CsK2Au3Sb2 in R-3m / r2SCAN+rVV10 / bulk modulus 24 GPa
TbMnO4 in I41/amd / r2SCAN+U / bulk modulus 139 GPa
Ir16Si15As in Cm, #8 / r²SCAN / bulk modulus 221 GPa
CaTiGeO5 in C2/c, #15 / r²SCAN / bulk modulus 123 GPa
Zr2PdGa3 in Cm, #8 / r²SCAN / bulk modulus 132 GPa
Zr3O in R-3c, #167 / r2SCAN+rVV10 / bulk modulus 142 GPa
Pd3Au5 in Cmmm / r²SCAN / bulk modulus 165 GPa
HfCu4Au in F-43m, #216 / r²SCAN / bulk modulus 174 GPa